First-principles data

r²SCAN+rVV10 gives ZnMnTe2 (P4/nmm) an E_form of -0.5 eV/atom. r2SCAN meta-GGA predicts that NiPS (#14) has an E_form of -0.4 eV/atom. r2SCAN meta-GGA gives ordered Nb3In0.5Al0.5 (#210) an E_form of -0.2 eV/atom. r2SCAN meta-GGA gives Li4PdPt4O12 (#15) an E_form of -1.1 eV/atom. r²SCAN+D4 predicts that lithium niobite (LiNbO2) has an E_form of -2.7 eV/atom. r²SCAN+U predicts that YFe2O6 (#162) has an E_form of -1.9 eV/atom. r²SCAN+rVV10 predicts that MgMn2Bi2 (P42/nnm) has an E_form of 0.1 eV/atom. r2SCAN meta-GGA predicts that SrPd3O4 (#223) has an E_form of -1.3 eV/atom. r2SCAN meta-GGA gives Mn2NiCuAs2 (#115) an E_form of -0.3 eV/atom. r2SCAN meta-GGA predicts that BaAg2S2 (P-3m1) has an E_form of -1.1 eV/atom. r²SCAN+U gives MnVF4 (#3) an E_form of -3.0 eV/atom. r2SCAN meta-GGA gives ZnPdTeO6 (#149) an E_form of -1.0 eV/atom. r²SCAN+rVV10 predicts that La3(CN2)4I (#11) has an E_form of -1.0 eV/atom. r2SCAN meta-GGA gives Ag2CdFe2Se5 (#36) an E_form of -0.4 eV/atom. r2SCAN meta-GGA gives Li2AgBi (#63) an E_form of -0.4 eV/atom. r²SCAN+D4 gives CuAuCl4 (#49) an E_form of -0.6 eV/atom. DFT (PBE) predicts that TaNbTe (#129) has an E_form of -0.3 eV/atom. DFT (PBE) predicts that GdScO3 (Pnma) has an E_form of -3.5 eV/atom. r²SCAN+rVV10 gives LiFe(AsO4)(OH) (P-1) an E_form of -1.7 eV/atom. r2SCAN meta-GGA predicts that NiMoF6 (#148) has an E_form of -2.5 eV/atom. r²SCAN+rVV10 predicts that Bi2InTe3Cl3 (R3) has an E_form of -0.8 eV/atom. r2SCAN meta-GGA predicts that AuO (P21/c) has an E_form of -0.1 eV/atom. r²SCAN+U gives FeO(OH) (P21/c) an E_form of -1.5 eV/atom. Experimentally, FeO(OH) (goethite (α), Pnma) has a formation enthalpy of -559.3 kJ/mol, or -1.449 eV/atom (298 K). r2SCAN meta-GGA predicts that Ba2MgRhSn2 (P4/nmm) has an E_form of -0.7 eV/atom.